CdMnSSe (space group R3m) by r2SCAN (remark: doubtful: it includes the strain energy of another functional's geometry) -> formation energy per atom -0.82 eV atom⁻¹
InB7N8 (space group Amm2) by rev-vdW-DF2 -> formation energy per atom -0.82 eV atom⁻¹
ScCrO3 (scandium chromite) (space group R3c) by PBE -> formation energy per atom -2.72 eV atom⁻¹
NbW2TiO8 (space group Cmmm) by PBE -> formation energy per atom -2.34 eV atom⁻¹
KLaHf2O6 (space group Fm-3m) by MACE-MPA-0 (machine-learned potential) -> formation energy per atom -3.37 eV atom⁻¹
PtAgCu2 (space group Pmm2) by PET-OMat-S (machine-learned potential) -> formation energy per atom 0.00 eV atom⁻¹
ordered Ti3Ga0.5Al0.5C (space group P4/mmm) by PBEsol -> formation energy per atom -0.67 eV atom⁻¹
KAu4In6 (space group P-6m2) by r2SCAN -> formation energy per atom -0.34 eV atom⁻¹